DFT results

| Compound | Symmetry | System | Theory | Remark | Result |
|---|---|---|---|---|---|
| Ga₂Co₃Fe(101) slab | P4/mmm, tetragonal | 5.4 Å film | vdW-DF-cx | - | WF 3.96 eV |
| ZnIrSr₂ | R3m, rhombohedral | substitutional zirconium impurity at the strontium site (Zr_Sr) (site 1 of 2), 1 in 14 | r²SCAN+SOC | doubtful: it includes the strain energy of another functional's geometry | substitutional energy 0.35 eV |
| AlCuSeTe | I2₁2₁2₁, orthorhombic | substitutional sulfur impurity at the selenium site (S_Se), 1 in 8 | r2SCAN | - | substitutional energy -0.28 eV |
| CrTi₂Si₂ | P4/mbm, tetragonal | - | PBEsol+DMFT | - | max. long-lived d moment (PM state) 0.373 μ_B; max. instantaneous d moment 2.057 μ_B; QP mass enhancement 1.292 |
| YHBrI | - | neutral H vacancy in a sheet, 36-atom cell | r2SCAN | doubtful: differences from other cells or methods may come from unequal k-meshes, smearings or other settings | maximum spin magnetic moment on a single atom 0.084 μ_B |
| CoZrHfSi₂ | C2/m, monoclinic | - | r²SCAN+rVV10 | - | average volume per atom 15.5 Å³/atom |
| BiSO | I4/mmm, tetragonal | - | r²SCAN+D3(BJ)-ATM | - | ΔH_f -0.94 eV atom⁻¹ |
| YRuSi | P4/nmm | - | HSE06 | - | calculated band gap 0.00 eV |